Simulation summary

r2SCAN meta-GGA predicts that S at the asymmetric 60° grain boundary (-9 3 4)/(-5 -1 20) in C11b MoSi2 (lowest-energy decoration found, 3.32 solute atoms per nm²) (remark: not checked against measurements; the solute changed the boundary's structure; counted from an added atom in the bulk, though it's lower there on a host's site; may not be converged with the cell's size; a lower structure may exist) has a segregation energy from an interstitial site in bulk MoSi2 (negative if bound) (mean per solute atom) of -6.50 eV.
r2SCAN meta-GGA predicts that interstitial B at the coincidence interface of tetragonal MoSi2(110) with bcc Ta(110) (area per solute 1.06 nm², surface cell ratio 3:7, relative rotation 24.7°, residual Ta strain 1.4% / -3.1%) (remark: not checked against measurements; an idealized interface, with no sites tried inside the Ta) has an E_seg,min (bulk interstitial reference in MoSi2, negative = bound) of -2.24 eV.
RPBE predicts that interstitial N at the coincidence interface of tetragonal MoSi2(110) with β-Si3N4(0001) (1 solute per 0.53 nm², 3:1 surface unit cell match, twist angle 29.9°, Si3N4 strain 3.1% and 2.8%) (remark: not checked against measurements; an idealized interface, with no sites tried inside the Si3N4) has an E_seg,min (bulk interstitial reference in MoSi2, negative = bound) of -3.89 eV.